SnSi$_{3}$O$_{8}$ (Pmmm), Ag-on-Si substitution (AgSi) (site 1 of 3), site fraction 1/9 / LDA (remark: doubtful: the moment doesn't fit the electron count, so bands are partly filled on this k-mesh) / net magnetic moment of the simulation cell (spin only) 0.870 Bohr magnetons / highest spin magnetic moment among all atomic sites 0.298 Bohr magnetons
Ga5AlPAs5 (Pm), neutral As vacancy (site 5 of 5), 24-atom cell / PBE+D3(BJ) (remark: doubtful) / net magnetic moment of the simulation cell (spin only) 0.130 Bohr magnetons / highest spin magnetic moment among all atomic sites 0.014 Bohr magnetons
Nb$_{6}$TaP$_{7}$ (P-6m2), neutral P vacancy (VP) (site 4 of 4), 42-atom host supercell / PBE (remark: doubtful: the moment doesn't fit the electron count, so bands are partly filled on this k-mesh) / net magnetic moment of the simulation cell (spin only) 0.504 Bohr magnetons / highest spin magnetic moment among all atomic sites 0.031 Bohr magnetons
Y3Sc2InN6 (P2/m), neutral Y vacancy (site 1 of 2), 24-atom cell / r²SCAN (remark: doubtful) / net magnetic moment of the simulation cell (spin only) 2.999 Bohr magnetons
GeSi$_{2}$N$_{4}$ (Pm), neutral Ge vacancy (VGe) (site 2 of 2), 28-atom host supercell / PBE / net magnetic moment of the simulation cell (spin only) 4 Bohr magnetons / highest spin magnetic moment among all atomic sites 0.612 Bohr magnetons
RbScO2 (P63/mmc), Pb substituting for Sc, under -4.5% of biaxial strain in the (0001) plane, 1 in 8 / LDA (remark: doubtful) / net magnetic moment of the simulation cell (spin only) 0.062 Bohr magnetons / highest spin magnetic moment among all atomic sites 0.015 Bohr magnetons
half-Heusler RuTaSb, W-on-Ta substitution (WTa), site fraction 1/8 / PBE (remark: doubtful: the moment doesn't fit the electron count, so bands are partly filled on this k-mesh) / net magnetic moment of the simulation cell (spin only) 0.778 Bohr magnetons / highest spin magnetic moment among all atomic sites 0.315 Bohr magnetons
HfSiC$_{2}$ (P3m1), neutral C vacancy (VC) (site 2 of 6), 36-atom host supercell / HSE06 (remark: doubtful) / net magnetic moment of the simulation cell (spin only) 0.500 Bohr magnetons / highest spin magnetic moment among all atomic sites 0.138 Bohr magnetons
K$_{6}$Si$_{2}$O$_{7}$ (P2$_{1}$/c), N-on-O substitution (NO) (site 3 of 4), site fraction 1/14 / r²SCAN / net magnetic moment of the simulation cell (spin only) 1 Bohr magnetons / highest spin magnetic moment among all atomic sites 0.522 Bohr magnetons
chalcopyrite AlGaP$_{2}$, neutral Al vacancy (VAl), 32-atom host supercell / LDA (remark: doubtful) / net magnetic moment of the simulation cell (spin only) 0.000 Bohr magnetons / highest spin magnetic moment among all atomic sites 0.000 Bohr magnetons
AlGa$_{2}$In$_{3}$N$_{6}$ (Cm), C-on-N substitution (CN) (site 6 of 6), 5.56% C doping / PBEsol / net magnetic moment of the simulation cell (spin only) 0.999 Bohr magnetons / highest spin magnetic moment among all atomic sites 0.240 Bohr magnetons
Ge3Si3N8 (R3), neutral Ge vacancy, 28-atom cell / LDA / net magnetic moment of the simulation cell (spin only) 4 Bohr magnetons / highest spin magnetic moment among all atomic sites 0.701 Bohr magnetons